First-principles data

fully NH-covered TiN(111), with NH on the N sites that continue the bulk lattice, Ti atom (in C9H21O3Ti; bonded to 3 O, and to N of the surface) of the adsorbed product of the step N-H* + Ti(OiPr)4 → N-Ti(OiPr)3* + iPrOH, adsorbate coverage of 1.08 per nm² by r²SCAN+rVV10 (remark: an idealized termination; the product may have lower forms) → titanium–oxygen bond length 1.83 angstrom, Ti(adsorbate)-N(surface) bond distance 1.87 angstrom, height above the topmost non-hydrogen atom of the adsorbate-free surface 1.9 angstrom